Simulation summary

With DFT-r2SCAN, we obtain for a Zn atom (bonded to 4 O; 2.97 Å from the defect) at an O vacancy holding two H (charge 0; as two H on metals; the missing O was bonded to 3 In and 1 Zn; nearest metals In at 2.1 Å, Zn at 2.1 Å, In at 2.2 Å, In at 2.6 Å and Zn at 2.9 Å) in amorphous InZnO_x (In/Zn = 1/3) (remark: such values missed their lab check; a learned potential made the glass) a C_Q(⁶⁷Zn) of 13.6 MHz and an asymmetry η$_Q$ of the quadrupole coupling tensor of 0.81.
With DFT-r2SCAN, we obtain for Pca2₁ Hf$_{0.5}$Zr$_{0.5}$O$_2$ with Sc on 3.12% and Ta on 3.12% of the cation sites (zero stress, single Hf$_{15}$Zr$_{15}$ScTaO$_{64}$ SQS, single domain, axis 1 ∥ long axis, axis 3 ∥ P (fluorite reference)) (remark: not checked against measurements) a piezoelectric stress coefficient e$_{33}$ of -1.38 C m⁻², a piezoelectric stress coefficient e$_{31}$ of -2.01 C m⁻², a piezoelectric stress coefficient e$_{32}$ of -1.68 C m⁻², a piezoelectric stress coefficient e$_{15}$ of -0.33 C m⁻² and a piezoelectric stress coefficient e$_{24}$ of 0.67 C m⁻².